Simulation summary

r2SCAN run on Ca2HgS4Zn (space group I-4, tetragonal) finished: magnetic moment = 0.0 μB/atom
r2SCAN run on CoNdSi3 (space group I4mm, tetragonal) (remark: 4f moments left out) finished: magnetic moment = 0.0 μB/atom
PBEsol run on L21 Cu2HoIn (remark: 4f moments left out) finished: magnetic moment = 0.0 μB/atom
rev-vdW-DF2 run on Bi3GeSe6 (space group R3, rhombohedral) finished: magnetic moment = 0.0 μB/atom
r2SCAN+D4 run on CdH2IN (space group Pnma, orthorhombic) finished: magnetic moment = 0.0 μB/atom
r2SCAN run on Ag6MgSn (space group P4/mmm, tetragonal) finished: magnetic moment = 0.0 μB/atom
r2SCAN run on BeMgSe2 (space group I-42d, tetragonal) finished: magnetic moment = 0.0 μB/atom
r2SCAN+rVV10 run on Ba2Mo3O10 (space group C2/m, monoclinic) finished: magnetic moment = 0.0 μB/atom
r2SCAN+rVV10 run on BiO2Rb (space group C2/c, monoclinic) finished: magnetic moment = 0.0 μB/atom
r2SCAN+rVV10 run on BaC2O6Rb2 (space group R-3m, rhombohedral) finished: magnetic moment = 0.0 μB/atom
r2SCAN+rVV10 run on Sr2Sb (space group I4/mmm) finished: magnetic moment = 0.0 μB/atom
r2SCAN run on ThPtSn (space group F-43m) finished: magnetic moment = 0.0 μB/atom